Crystal  Space group  Case  Functional  Remark  Result
bixbyite In2O3  Ia-3  vacancy of O next to interstitial H, charge +1, atom: O with 4 In at 2.11 to 2.28 Å, 2.7 Å from the defect  r2SCAN ΔSCF  such values missed their lab check; the H fills the vacancy  O 1s BE shift vs. pristine crystal 0.61 eV; O 1s initial-state CLS vs. defect-free bulk 0.71 eV; screening contribution to the O 1s binding-energy shift with respect to the pristine crystal -0.10 eV
amorphous In-Ga-Zn oxide (In:Ga:Zn = 1:3:2)  -  O atom (of a hydroxyl; neighbours Ga at 1.85 Å (which has 4 O), Zn at 2.12 Å (5 O); H at 0.968 Å; 0.97 Å from the defect) at interstitial H (charge +1; as a hydroxyl; nearest metals Ga at 2.4 Å, Zn at 2.5 Å, Zn at 2.8 Å, Zn at 2.9 Å and Zn at 2.9 Å)  HSE06 ΔSCF on r2SCAN geometries  a learned potential made the glass; without the cell's charged background, about 0.2 eV higher per unit of positive charge  O 1s chemical shift in binding energy, referenced to the average of all O sites in the defect-free film 1.62 eV
HfO2/SiO2 on Si(001)  -  O atom (bonded to 1 Si at 1.56 Å and 1 Hf at 2.01 Å with an angle of 126°; 0.1 Å into the amorphous HfO2 from the SiO2/HfO2 interface nearest the channel's upper face) in a stack  r2SCAN ΔSCF on HSE06 geometries  atoms' shifts narrowly missed their lab check; one small model of the interface; includes this model's interface dipole  O 1s core-level shift relative to the mean binding energy inside the amorphous SiO2 on the channel's top face -1.61 eV
a-GaZnO (Ga:Zn = 1:2)  -  O atom (of a hydroxyl; neighbours Ga at 1.88 Å (which has 4 O), Zn at 1.99 Å (4 O); H at 0.989 Å; 0.99 Å from the defect) at interstitial H (charge +1; as a hydroxyl; nearest metals Ga at 2.4 Å, Zn at 2.4 Å, Zn at 2.4 Å, Zn at 2.7 Å and Zn at 2.9 Å)  HSE06 ΔSCF on r2SCAN geometries  a learned potential made the glass; includes a lasting rearrangement of the glass; without the cell's charged background, about 0.2 eV higher per unit of positive charge  O 1s chemical shift in binding energy, referenced to the average of all O sites in the defect-free film 1.13 eV
amorphous multicomponent oxide with In, Ga and Zn cations in a mole ratio of 2:1:3  -  O atom (neighbours Zn at 1.93 Å (which has 4 O), Zn at 1.96 Å (4 O), Zn at 2.00 Å (4 O), In at 2.29 Å (5 O); 2.48 Å from the defect) at an O vacancy (charge +2; the missing O was bonded to 1 In, 1 Ga and 2 Zn; nearest metals Zn at 2.1 Å, Zn at 2.1 Å, In at 2.4 Å, Ga at 2.6 Å and In at 3.0 Å)  HSE06 ΔSCF on r2SCAN geometries  not checked against measurements; a learned potential made the glass; without the cell's charged background, about 0.2 eV higher per unit of positive charge  O 1s chemical shift in binding energy, referenced to the average of all O sites in the defect-free film 0.41 eV
a-ZrO2-coated a-Al2O3  -  O atom (bonded to 3 Al at 1.78 to 1.97 Å; 2.4 Å from the defect's centre; 1.6 Å into the amorphous Al2O3 from the interface) at an O vacancy (charge 0; 0.3 Å into the amorphous Al2O3 from the interface) in a stack  PBEsol ΔSCF on HSE06 geometries  atoms' shifts narrowly missed their lab check; one small model of the interface; includes this model's interface dipole  O 1s BE shift (reference: mean peak position inside the amorphous ZrO2, defect absent) 1.04 eV; O 1s binding energy shift due to initial-state effects, relative to the line averaged over the interior of the amorphous ZrO2 before the defect is introduced 0.33 eV; O 1s final-state shift, referenced to the mean peak position in the interior of the pristine amorphous ZrO2 0.71 eV
dimerized Si(100) (2×1) fully covered by OH/H pairs, one per dimer, with the OH groups in line along one side of the row  -  O atom (in a molecule with no bond to the surface; bonded to H and C; accepting an H bond from O, donating an H bond to O) of intact adsorbed EtOH, areal coverage of 0.85 per square nanometer  PBEsol ΔSCF on r2SCAN+rVV10 geometries  not checked against measurements  core-level O 1s binding-energy shift (relative to O bonded to H and C in gaseous EtOH) -1.66 eV
o-phase Hf0.5Zr0.5O2(100) on an amorphous SiO2 layer  -  O atom (bonded to 1 Si at 1.60 Å and 1 Zr at 2.04 Å with an angle of 103°; 0.9 Å into the amorphous SiO2 from the interface) in a stack  r2SCAN ΔSCF on HSE06 geometries  atoms' shifts narrowly missed their lab check; one small model of the interface; the alloy is an ordered stand-in; includes this model's interface dipole  O 1s binding energy minus its mean value inside the orthorhombic Hf0.5Zr0.5O2 -0.39 eV
amorphous multicomponent oxide with In, Ga and Zn cations in a mole ratio of 5:1:6  -  O atom (neighbours In at 2.07 Å (which has 5 O), In at 2.16 Å (6 O), In at 2.20 Å (6 O)), non-defective cell, melt-quench realization 2  r2SCAN ΔSCF  not checked against measurements; a learned potential made the glass  O 1s chemical shift in binding energy, referenced to the average of all O sites in the defect-free film -0.34 eV
bare Ru(0001) surface  -  O atom (bonded to H and Si, and to Ru of the surface) of intact adsorbed SiMe3(OH), areal coverage of 0.99 per square nanometer  PBEsol ΔSCF on r2SCAN+rVV10 geometries  not checked against measurements  core-level O 1s binding-energy shift (relative to O bonded to H and Si in gaseous SiMe3(OH), after adding the adsorbate-free surface's work function) -0.63 eV
bare GaAs(110) surface  -  O atom (in O2; bonded to O, and to As and Ga of the surface) of reacted O3 (split into O2 (on As and Ga) and O (on Ga)), areal coverage of 0.74 per square nanometer  HSE06 ΔSCF on r2SCAN+rVV10 geometries  not checked against measurements; other products may be lower; less sure, as electrons probably drifted into a level that the hole pulls down  core-level O 1s binding-energy shift (relative to O bonded to 2 O in gaseous O3) -9.78 eV
a-HfO2-coated a-InGa3Zn2O8  -  O atom (bonded to 2 Ga at 1.86 to 1.95 Å and 1 Zn at 2.02 Å; 6.8 Å into the amorphous InGa3Zn2O8 from the interface) in a stack  PBEsol ΔSCF on HSE06 geometries  atoms' shifts narrowly missed their lab check; one small model of the interface  O 1s binding energy shift relative to the average inside the amorphous InGa3Zn2O8 -0.22 eV; initial-state contribution to the O 1s core-level shift relative to the mean line inside the amorphous InGa3Zn2O8 -0.17 eV; total minus initial-state O 1s core-level shift (both relative to the mean line inside the amorphous InGa3Zn2O8) -0.05 eV